DFT results

According to MS-PBEl, ordered Cs0.5K0.5LaO2 (P-6m2, #187) (remark: doubtful) has a hole mass (harmonic mean over directions) of 1.896 m_e.
At the PBEsol level, Cd3Zn3S2Se4 (P3m1, #156) shows a hole mass (harmonic mean over directions) of 0.275 m_e, a shear modulus (Hill average) of 20.78 GPa, a Young's modulus (Hill average) of 55.85 GPa, an elastic constant C11 of 85.37 GPa and an elastic constant C12 of 46.21 GPa.
At the r²SCAN level, B4AsP3 (Cm, #8) shows a hole mass (harmonic mean over directions) of 0.327 m_e, a highest zone-centre vibration of the computed cell of 790.8 cm⁻¹ and an energy of mixing from BAs and BP in the P63mc structure of 12.89 meV/atom.
According to PBEsol, Ba2SeS2 (Cmc21, #36) (remark: doubtful) has a hole mass (harmonic mean over directions) of 0.546 m_e.
At the r²SCAN+D3(BJ)-ATM level, Na2ThBr5Cl (Cm, #8) (remark: doubtful) shows a hole mass (harmonic mean over directions) of 1.663 m_e.
At the PBEsol level, Mg2BeCdS4 (R3m, #160) shows a hole mass (harmonic mean over directions) of 0.721 m_e, a shear modulus (Hill average) of 19.41 GPa, a Young's modulus (Hill average) of 52.85 GPa, an elastic constant C11 of 88.80 GPa and an elastic constant C12 of 47.70 GPa.
At the WC level, Y2Pd2O5 (P42/m, #84) shows a hole mass (harmonic mean over directions) of 2.934 m_e.
At the r²SCAN+D4 level, CaThI6 (C2/m) shows a hole mass (harmonic mean over directions) of 1.292 m_e.
According to PBEsol, MnGeF6 (P-1) (remark: doubtful) has a hole mass (harmonic mean over directions) of 3.740 m_e.
At the TASK level, Cd2Hg2SSeTe2 (Cmm2) shows a hole mass (harmonic mean over directions) of 0.179 m_e.
According to LMBJ, Pd2AgS3 (P-3m1) has a hole mass (harmonic mean over directions) of 0.767 m_e.
According to PBEsol, LiLaSe2 (R-3m) has a hole mass (harmonic mean over directions) of 0.770 m_e, a shear modulus (Hill average) of 21.03 GPa, a Young's modulus (Hill average) of 53.87 GPa, an elastic constant C11 of 82.76 GPa and an elastic constant C12 of 29.87 GPa.
At the PBEsol level, YCuOTe (P4/nmm) (remark: doubtful) shows a hole mass (harmonic mean over directions) of 0.394 m_e.
At the PBEsol level, ordered CsGaSe0.5Te1.5 (C2, #5) shows a hole mass (harmonic mean over directions) of 0.576 m_e, a shear modulus (Hill average) of 9.30 GPa, a Young's modulus (Hill average) of 24.23 GPa, a Poisson's ratio (Hill average) of 0.302 and a longitudinal speed of sound in a polycrystal of 2.590 km/s.
According to PBEsol, Ca4PBiO (I4mm, #107) has a hole mass (harmonic mean over directions) of 0.287 m_e, a shear modulus (Hill average) of 36.61 GPa, a Young's modulus (Hill average) of 89.20 GPa, an elastic constant C11 of 110.8 GPa and an elastic constant C12 of 30.91 GPa.
According to PBEsol, Ba2SrO3 (Immm, #71) (remark: doubtful) has a hole mass (harmonic mean over directions) of 0.922 m_e.
At the N12 level, ScPS2Se2 (C2, #5) shows a hole mass (harmonic mean over directions) of 1.350 m_e.
According to HLE17, Ga2S5 (I4/m, #87) (remark: doubtful) has a hole mass (harmonic mean over directions) of 1.132 m_e.
According to r²SCAN, KGeSb (P63mc, #186) has a hole mass (harmonic mean over directions) of 0.292 m_e.
At the HSE06+D3(BJ) level, ordered AlTe0.5S0.5 (C2/m, #12) shows a hole mass (harmonic mean over directions) of 0.463 m_e, a highest zone-centre vibration of the computed cell of 480.0 cm⁻¹ and an energy of mixing from AlTe and AlS in the P-3m1 structure of 38.20 meV/atom.
According to PBEsol, YCuSnS3 (P21/m, #11) has a hole mass (harmonic mean over directions) of 0.676 m_e.
According to LAK, SrSn4Se5 (Immm) has a hole mass (harmonic mean over directions) of 0.107 m_e.
According to PBEsol, MgZn5Te2Se4 (Cm, #8) has a hole mass (harmonic mean over directions) of 0.302 m_e, a shear modulus (Hill average) of 22.16 GPa, a Young's modulus (Hill average) of 58.60 GPa, a highest zone-centre vibration of the computed cell of 318.1 cm⁻¹, a Poisson's ratio (Hill average) of 0.322 and a longitudinal speed of sound in a polycrystal of 4.053 km/s.
According to mBEEF, Cd2ZnF6 (P-3m1) (remark: doubtful) has a hole mass (harmonic mean over directions) of 2.361 m_e.